First-principles data

Task: estimate the rMS-RPBEl result for NiBiO4 (space group I41md, no. 109).
Answer: D(E) averaged from about 0.4 eV below to about 0.4 eV above EF 0.080 states/eV per atom, spin polarisation near the Fermi level 61.69 % and largest on-site spin moment 0.920 μ_B

Task: estimate the HSE06 result for MgLaCu2Si2 (space group C2/m, no. 12).
Answer: D(E) averaged from about 0.4 eV below to about 0.4 eV above EF 0.298 states/eV per atom

Q: What does OFR2 give for Fe4Pt2Pd5Ni5 (space group Cm, no. 8)?
A: The D(E) averaged from about 0.4 eV below to about 0.4 eV above EF is 0.823 states/eV per atom, the spin polarisation near the Fermi level is -56.96 % and the largest on-site spin moment is 3.194 μ_B.

Q: What does N12 give for Cu3AsS4 (space group I-42m, no. 121) (remark: doubtful: the average over energy may be far from the value at the Fermi level itself, and can even change the other way)?
A: The D(E) averaged from about 0.4 eV below to about 0.4 eV above EF is 0.233 states/eV per atom.

Q: What does r2SCAN give for Ta6SnAu (space group Pm-3)?
A: The D(E) averaged from about 0.4 eV below to about 0.4 eV above EF is 1.141 states/eV per atom and the ΔE_mix vs. Pm-3n Ta3Sn and Pm-3n Ta3Au is 35.02 meV atom⁻¹.

Q: What does r2SCAN give for TiNiSb (space group F-43m, no. 216)?
A: The D(E) averaged from about 0.4 eV below to about 0.4 eV above EF is 1.142 states/eV per atom.

Task: estimate the HSE06 result for a neutral calcium vacancy (site 1 of 3) in Ca5Pd2Ge (space group Fmmm, no. 69) (32-atom cell).
Answer: D(E) averaged from about 0.4 eV below to about 0.4 eV above EF 0.406 states/eV per atom

Q: What does HSE06 give for CuIn2Bi2 (space group C2/c)?
A: The D(E) averaged from about 0.4 eV below to about 0.4 eV above EF is 0.342 states/eV per atom.